| Formula | Space group | System | Theory | Remark | Result | lab value |
|---|---|---|---|---|---|---|
| VMoN$_2$ | P312, no. 149 | - | TPSS | - | volume 9.4 Å³ per atom | - |
| In$_3$Ga$_2$P$_2$Sb$_3$ | R3m, no. 160 | [0001] axis strained uniaxially by +1% | SOGGA | - | volume 28.3 Å³ per atom | - |
| CsNbI$_6$ | R$\bar{3}$m, no. 166 | - | r2SCAN+D3(BJ) | - | mean electron effective mass 0.50 electron masses | - |
| LaPt$_2$Zn$_2$ | Fmmm, no. 69 | - | HSE12 | - | volume 19.6 Å³ per atom | - |
| PoCl | C2/m, no. 12 | +0.75% isotropic strain within the (001) plane | LDA | doubtful: it relaxed to a cell whose proportions differ from the given one's by over 8%; without LO-TO splitting | highest zone-center phonon frequency 190 cm⁻¹ | - |
| ZrMo4VN6 | R3 | - | r2SCAN | - | resistivity from phonons at 300 K (in the basal plane) 38.33 μΩ cm; resistivity from phonons at 300 K (along c) 365.2 μΩ cm; electron-phonon coupling constant λ 0.731; electrons' mean free path at 300 K 2.500 nm | - |
| SiF$_4$ (silicon tetrafluoride) | I$\bar{4}$3m, no. 217 | pressure: 4 GPa | HSE06+BSE | - | binding energy of the lowest direct exciton 3.041 eV; energy of the lowest bright exciton 8.855 eV; refractive index at 589 nm with excitons 1.411 | - |
| Rb2VF4 | I4/mmm | +1% biaxial strain in the (001) plane | LC-ωPBE | - | volume 17.8 Å³ per atom | - |
| ordered GaP$_{0.8}$Sb$_{0.2}$ | Cm, no. 8 | - | r2SCAN | without LO-TO splitting | highest zone-center phonon frequency 378 cm⁻¹ | - |
| BaSr2CaTe4 | P2/m | +1% biaxial strain in the (100) plane, other dimensions held | HSE06 | - | computed band gap 2.41 eV | - |
| WMoRuNi | Pmm2, no. 25 | - | HSE06 | without LO-TO splitting | highest zone-center phonon frequency 235 cm⁻¹ | - |
| ordered Hg$_{0.25}$Zn$_{0.75}$Se | P$\bar{4}$3m, no. 215 | - | r2SCAN | - | volume 24.3 Å³ per atom | - |
| LiMoOsGa | F$\bar{4}$3m, no. 216 | - | r2SCAN+SOC | - | formation energy -0.23 eV per atom | - |
| Sr$_2$Pt$_2$In | Immm, no. 71 | - | LDA | doubtful: it includes the strain energy of another functional's geometry | formation energy -0.77 eV per atom | - |
| BeZn3S4 | P-4m2 | - | HSE06 | - | computed smallest direct gap 3.901 eV | - |
| NaAlVO$_4$ | I$\bar{4}$, no. 82 | - | OFR2 | - | net magnetic moment 0.14 μB per atom | - |
| LaGa$_6$Al | P4/mmm, no. 123 | - | r2SCAN+SOC | doubtful: the k-mesh, or the interpolation on it, may be too coarse | density of states within about 0.2 eV of the Fermi level 0.357 states/eV per atom | - |
| MgRh$_2$Ga | Fm$\bar{3}$m, no. 225 | - | r2SCAN | - | resistivity at 300 K 3.5 μΩ cm | - |
| ZrO$_2$ (zirconia) | P4$_2$/nmc, no. 137 | [100] axis strained uniaxially by +2% | HSE06 | - | computed smallest direct gap 5.704 eV | ZrO2 (tetragonal, P42/nmc): smallest direct gap = 5.87 eV (film, nanostructure, 5 nm layers in Al2O3 nanolaminate, Al2O3 absorption subtracted, optical transmission and reflection) |
| W$_2$Mo$_2$Ge$_3$Si$_5$ | P4mm, no. 99 | - | vdW-DF3-opt1 | - | formation energy -0.26 eV per atom | - |
| TiSiO$_4$ (titanium orthosilicate) | Cmmm, no. 65 | - | WC | - | hole mass (harmonic mean over directions) 1.794 m_e | - |
| SrPdGa | P$\bar{6}$m2, no. 187 | - | vdW-DF3-opt1 | - | density of states within about 0.2 eV of the Fermi level 0.651 states/eV per atom | - |
| Cd3HgS2Se2 | Pmm2 | - | HSE06 | - | computed band gap 1.22 eV | - |
| PbFCl-type BaFCl | - | - | HLE16 | - | computed band gap 6.90 eV | - |